Calculated properties

At the r2SCAN+U level, Ba₂MgFeO₆ [Fm-3m, no. 225] shows a Js of 0.37 T and a spin polarization at the Fermi level of -100 %.
According to r2SCAN, WCo₁₀B₃ [Fm-3m, no. 225] has a calculated band-gap energy of 0.00 eV.
At the r2SCAN level, Na₂Re₃S₆ [C2/c, no. 15] shows a C11 of 74.8 GPa, a C12 of 22.7 GPa, a C13 of 12.5 GPa, a C22 of 72.2 GPa, a C23 of 36.1 GPa and a C33 of 75.3 GPa.
At the HSE06 level, Rb₂ThCl₄F₂ [C2/m, no. 12] shows a calculated band-gap energy of 6.32 eV.
According to r2SCAN, Nb₂RhGa [Pmmm, no. 47] has a Nb-site Vzz of -3.26 ×10²¹ V/m², a (Vxx − Vyy)/Vzz at the Nb site of 0.16, a Nb quadrupolar coupling magnitude of 25.2 MHz, a highest pure quadrupole resonance frequency of niobium of 4.19 MHz, a Rh-site Vzz of -3.38 ×10²¹ V/m² and a (Vxx − Vyy)/Vzz at the Rh site of 0.64.
According to r2SCAN, Ba₂Ti₂Fe₂As₄O [I4/mmm, no. 139] has a 5p orbital population per Ba atom (occupied states) of 6.0, a barycentre of the filled part of the Ba 5p band referenced to the Fermi energy of -14.11 eV, a 3d orbital population per Ti atom (occupied states) of 2.7, a barycentre of the filled part of the Ti 3d band referenced to the Fermi energy of -2.82 eV, a 3d orbital population per Fe atom (occupied states) of 6.7 and a barycentre of the filled part of the Fe 3d band referenced to the Fermi energy of -2.84 eV.
According to r2SCAN, cubic perovskite lanthanum aluminum oxide has a C11 of 362 GPa, a C12 of 137 GPa and a C44 of 170 GPa.
According to r2SCAN, the 193Ir Mössbauer spectrum of Ca₂Ir₄GaP₃ [P-4m2, no. 115] has a mean IS (vs. metallic Ir) of 0.04 mm/s.